Calculated properties

LC-ωPBE-D3(BJ)/SMD//B3LYP-D4 gives neutral aqueous hydrolysis of the Si–N linkage in a Si(OSiH3)2(NH2)-NHSiH3 cluster representing silicon oxynitride (3 further explicit waters, in pure water, associative path) (remark: this method missed its lab check) a ΔG of the reactant complex vs. separated reactants (25 °C) of 17.3 kJ/mol, a relative Gibbs free energy of TS1 (Si-O bond forming and 3 H transfers, 25 °C, separated reactants set to zero) of 82.6 kJ/mol, a ΔG(INT1, adduct) at 25 °C relative to separated reactants of -5.6 kJ/mol, a relative Gibbs energy of TS2 (2 H transfers, 25 °C, separated reactants = 0) of 40.8 kJ/mol, a ΔG of the second intermediate vs. separated reactants (adduct, 25 °C) of 11.4 kJ/mol and a free energy of the product complex with respect to the isolated reactants at 25 °C of -30.6 kJ/mol.

PBEsol ΔSCF on r²SCAN+rVV10 geometries predicts that a surface Ni atom (bonded to 4 Si, and to N of the adsorbate; level with the adsorbate-free surface's top heavy atom) beside reacted NF3 (split into N (on Ni and Si) and 3 × F (on Si)) on bare Pnma-NiSi(010) (shortest cell edge along b) (coverage 0.89 per nm²) (remark: its lab check passed, but had no case like this; the thin slab distorts; the surface is metastable, as it has a lower form; its calibration, in a metal, may not carry over; other products may be lower) has a Ni 2p3/2 core-electron binding energy (CEBE) from E_F on a scale anchored to one measured line of 852.70 eV.

r2SCAN meta-GGA predicts that an In atom (neighbours O at 2.07, 2.14, 2.17 and 2.33 Å; nearest metal Zn at 3.01 Å; 2.53 Å from the defect) at an O vacancy (charge +1; the missing O was bonded to 1 In and 3 Zn; nearest metals Zn at 1.9 Å, Zn at 2.5 Å, In at 2.5 Å, Zn at 2.7 Å and Zn at 3.0 Å) in amorphous indium-zinc oxide (1:2 In:Zn) (remark: a learned potential made the glass; this form is never the stable one in HSE06) has a s-orbital spin population in the atom's PAW sphere of 0.058 electrons, a spin-up minus spin-down p occupancy of the atom's PAW sphere of 0.049 electrons and a l = 2 spin population in the atom's PAW augmentation sphere of 0.006 electrons.

harmonic transition-state theory on optB88-vdW//rev-vdW-DF2 gives the reaction IrO3* → IrO2* + O* on Ir(211) (remark: the same calculation in rev-vdW-DF2 missed its lab check on barriers) a log₁₀ of the forward rate constant k_f (s⁻¹) at 200 °C of 9.1, a log₁₀ of the forward rate constant k_f (s⁻¹) at 300 °C of 9.8, a log₁₀ of the forward rate constant k_f (s⁻¹) at 400 °C of 10.3 and a log₁₀(k_−1/s⁻¹), reverse step, per site with θ = 1 for each reacting adsorbate, T = 300 °C of -1.6.

HSE06 hybrid DFT gives the Al-O pair (Al_Zn–O_i) in ZnGaInO4 (space group P2/m) (with its cations ordered, in its lowest form at each charge) (remark: not checked against measurements) a lowest of the three principal elastic dipole components, charge +1, Fermi level pinned to the VBM (positive = lattice dilation) of 5.2 eV, a P_2 (principal elastic dipole components ordered P_1 ≤ P_2 ≤ P_3, positive = expansive), q = +1, E_F = E_VBM of 7.0 eV and a largest elastic dipole eigenvalue at charge +1, Fermi energy at the valence-band maximum (positive if the lattice expands) of 15.3 eV.

rev-vdW-DF2 gives MoCl5* on Si-terminated tetragonal MoSi2(112) precovered with 16.9 Si*/nm² (1.24 nm² cell) (remark: the surface itself rearranges; the layer rearranges into a lower form than its reference; the layer has a lower arrangement that the search missed) a total net Bader charge summed over the adsorbate atoms of -1.71 e, a ΔWF on adsorption of 0.76 eV and an ω_max of the adsorbate (harmonic) of 353 cm⁻¹.

r²SCAN+rVV10 + harmonic transition-state theory on rescaled r²SCAN geometries and vibrations gives diffusion of interstitial H in VSi2 (space group P6_222) (no tunneling, in the slowest direction, within the (001) plane) (remark: not checked against measurements) a base-10 logarithm of the diffusivity D (m²/s) at 100 °C of -12.8, a base-10 logarithm of the diffusivity D (m²/s) at 400 °C of -9.8, a base-10 logarithm of the diffusivity D (m²/s) at 800 °C of -8.5, an activation energy for diffusion from the Arrhenius slope at 400 °C of 0.48 eV and a base-10 logarithm of the Arrhenius prefactor for diffusion in m²/s at 400 °C of -6.2.

r²SCAN+rVV10 predicts that the reaction Si-N + H2 → Si-H + H-N of one molecule with one Si-N bond in non-crystalline Si2N2O (at one 1.69 Å bond picked as typical, with the attacked Si bonded to 1 O and 3 N, and the leaving N to 3 Si at angles of 90° and 156° to the bond, with the molecule beside it, before it reacts) (remark: a learned potential made the glass) has a Si(attacked)–N(leaving) distance of 1.69 angstrom, an internuclear distance r between the target silicon and the molecule's hydrogen atom that attacks it of 3.14 angstrom, a H(attacking)–H(transferred) distance of 0.74 angstrom and a distance between the leaving N and the transferred H of 2.67 angstrom.

HISS gives N_O in amorphous In-Zn oxide (In:Zn = 2:1) (at an O site originally bonded to Zn at 1.87 Å, In at 2.04 Å, Zn at 2.05 Å) (remark: a learned potential made the glass; not checked against measurements, and a related check on crystals missed; one site in one model) an energy change on filling the oxygen vacancy from ½N2 (charge 0 before and -1 after, Fermi level at the conduction band edge, negative if favourable) of 1.47 eV and an energy change on filling the oxygen vacancy from ½N2 (charge +2 before and -1 after, Fermi level at the conduction band edge, negative if favourable) of -0.20 eV.

r2SCAN meta-GGA gives Lu-doped layered hexagonal Al0.67Sc0.33N (16.7% of cation sites, layers held flat) (stress-free, one quasi-random Al24Sc16Lu8N48 cell) (remark: the same calculation in HSE06 missed its lab check) a calculated band gap E_g (counting any defect levels) of 1.40 eV.

r²SCAN ΔSCF on r²SCAN+rVV10 geometries predicts that a Cl atom (bonded to Ta; Cl-Ta 2.44 Å) of intact adsorbed TaCl5 on clean α-Al2O3(0001) slab (coverage 0.73 per nm²) (remark: its lab check passed, but had no case like this) has a Cl 2p3/2 core ionization energy (relative to the vacuum level of the surface with no adsorbate, calibrated using one experimental peak) of 202.83 eV.

DFT-LDA gives anatase TiO2 with 2 Bi for Ti and 1 O vacancy in 16 formula units (lowest arrangement found, stress-free, space group P-1, the ideal anatase cell's axes a ≤ b) (remark: the same calculation in PBEsol on the r2SCAN+rVV10 structure missed its lab check; the anatase cell is partly reconstructed) an ion-clamped dielectric constant in the a direction of 6.41, a high-frequency dielectric constant along b of 6.72 and an optical dielectric constant along the c axis of 6.13.

transition-state theory on ωB97M-V//r²SCAN+rVV10 gives acetylacetone (enol) adsorbed on methylated amorphous SiO2 with 2.8 × 10¹⁴ Si-CH3/cm² and 1.4 × 10¹⁴ OH/cm² (SiOCH model) (1.45 nm² cell) (remark: not checked against measurements; one patch of a glass that a learned potential made; the slab may have a lower form) a molecular desorption activation energy from the local Arrhenius slope at 250 °C of 0.76 eV, a log10 of the rate coefficient for molecular desorption in s⁻¹ at 150 °C of 8.5, a log10 of the rate coefficient for molecular desorption in s⁻¹ at 250 °C of 10.2, a log10 of the rate coefficient for molecular desorption in s⁻¹ at 350 °C of 11.4 and a log10 of the rate coefficient for molecular desorption in s⁻¹ at 450 °C of 12.2.

DD-r²SCAN predicts that a S-on-O substitution (S_O) in monoclinic HfO2 (on the O site with 3 Hf neighbours at a mean 2.08 Å, net spin 0 μB at charge 0 and 1 μB at charge -1) (remark: from an extrapolated curve; such values missed their lab check) has a reorganization energy in charge state -1, from the optimized geometry of charge state 0 of 0.77 eV and a Huang–Rhys factor in charge state -1, starting from the geometry of charge state 0 of 21.

ωB97M-V/SMD//B3LYP-D4 gives the aqueous reaction SiF2(OSiH3)2 + H2SO4 → SiF2(OSiH3)(OS(O)2(OH)) + SiH3(OH) (undissociated molecules at 1 mol/L in pure water, no explicit solvent) (remark: checked against only a few measurements) a free energy of reaction ΔG_r (T = 25 °C) of 41.7 kJ/mol and a ΔE_rxn (electronic) of 35.7 kJ/mol.

PBE0-D3(BJ)//ωB97X-D3(BJ) gives the gas-phase reaction C6H5NH2 + Si(OCH3)(OSiH3)3 → CH3OH + Si(OSiH3)3(NHC6H5) (second reactant: a molecular model of a methoxy group; surface modeled: silica) (remark: not checked against measurements) an activation enthalpy ΔH‡ at 298 K for the singlet pathway from isolated reactants of 119.6 kJ/mol.